Computed values

PBEsol predicts that rock-salt SrS (space group Fm-3m) (-1.2% uniaxial strain along [111]) has a hole mass (harmonic mean over directions) of 0.569 m_e, an energy relative to the unstrained cell of 0.852 meV/atom and a uniaxial stress, positive in tension of -0.790 GPa. When unstrained SiC (3C, F-43m) is measured, the hole mass is 0.45 m_e. r2SCAN predicts that 3C-SiC (space group F-43m) (-0.5% biaxial strain in the (001) plane) has a hole mass (harmonic mean over directions) of 0.464 m_e. GLLB-SC gives rock-salt cesium fluoride (space group Fm-3m, no. 225) a hole mass (harmonic mean over directions) of 1.932 m_e. PBE gives rock-salt calcium sulfide (+1.2% [001] uniaxial strain) a hole mass (harmonic mean over directions) of 0.501 m_e, an energy relative to the unstrained cell of 1.150 meV/atom and a uniaxial stress, positive in tension of 1.312 GPa. PBEsol predicts that hexagonal Li3Sb (space group P63/mmc) has a hole mass (harmonic mean over directions) of 0.439 m_e, a shear modulus (Hill average) of 25.06 GPa, a Young's modulus (Hill average) of 58.75 GPa, an elastic constant C11 of 76.97 GPa and an elastic constant C12 of 16.13 GPa. LDA predicts that half-Heusler TiPdGe has a hole mass (harmonic mean over directions) of 0.819 m_e, a shear modulus (Hill average) of 58.38 GPa, a Young's modulus (Hill average) of 156.4 GPa, an elastic constant C11 of 209.5 GPa and an elastic constant C12 of 138.6 GPa. PBEsol gives K3BrO (space group Pm-3m, no. 221) (constrained to the K3AuO lattice) a hole mass (harmonic mean over directions) of 1.180 m_e. mBJ predicts that perovskite potassium magnesium hydride (-1.5% [111] uniaxial strain) has a hole mass (harmonic mean over directions) of 1.108 m_e. r2SCAN predicts that NaNCO (space group R3m) (at 7.5 GPa) has a hole mass (harmonic mean over directions) of 1.874 m_e. LDA predicts that antifluorite rubidium selenide (-0.75% biaxial strain parallel to (001)) (remark: doubtful) has a hole mass (harmonic mean over directions) of 2.210 m_e. PBEsol gives wurtzite AlN (space group P63mc) (+2% biaxial strain in the (0001) plane, other dimensions held) a hole mass (harmonic mean over directions) of 0.627 m_e, an energy relative to the unstrained cell of 12.78 meV/atom and a mean in-plane stress, positive in tension of 9.480 GPa. PBE predicts that α-calcium fluoride (at a pressure of 4 GPa) has a hole mass (harmonic mean over directions) of 1.874 m_e. Measurements on unstrained ZnO (wurtzite, P63mc) find a hole mass of 0.59 m_e. GLLB-SC predicts that wurtzite ZnO (space group P63mc) (+3.6% biaxial strain in the (0001) plane, other dimensions held) has a hole mass (harmonic mean over directions) of 0.659 m_e. LDA predicts that YScN2 (space group P-4m2) has a hole mass (harmonic mean over directions) of 1.196 m_e. PBEsol predicts that In2AlN3 (space group Imm2, no. 44) (constrained to the Ga2AlN3 lattice) (remark: doubtful) has a hole mass (harmonic mean over directions) of 0.407 m_e. PBE+D3(BJ) predicts that K3LiI4 (space group Pm-3m) has a hole mass (harmonic mean over directions) of 0.921 m_e, a shear modulus (Hill average) of 7.72 GPa, a Young's modulus (Hill average) of 19.65 GPa, a highest zone-centre vibration of the computed cell of 138.4 cm⁻¹, a Poisson's ratio (Hill average) of 0.272 and a longitudinal speed of sound in a polycrystal of 2.730 km/s.